DFT results

SnCuO2 (P4mm) was studied in LDA, where its electronic density of states near the Fermi level (within about 0.2 eV) equals 0.415 states/eV per atom and its Fermi-surface average of vF equals 3.486 10⁵ m/s. Within MACE-MPA-0 (machine-learned potential), a Se-for-Cl substitution (Se_Cl) in monoclinic Na2HCl (C2/m, No. 12) (under +0.5% of biaxial strain in the (10-10) plane ({211} on the underlying cubic axes), 1 in 9) is found to have an energy of substitution of 1.65 eV. A (110) slab of tetragonal silicon(IV) selenide (SiSe2) (I-42d, No. 122) (8.0 Å film) was studied in PBE, where its valence band maximum below the vacuum level equals 6.16 eV. Within HSE06, Sb substituting for P (site 4 of 4) in Al3P2As (P3m1) (1 in 16) is found to have a computed widest DOS gap near the Fermi level EF of 2.108 eV and a computed gap between the highest occupied and lowest unoccupied levels of 2.108 eV.